Computed values

- CuGaAl4O8 [F-43m], In substituting for Al, 1 in 8: DFT-PBEsol average DOS within approximately ±0.4 eV of the Fermi level 0.057 states/eV per atom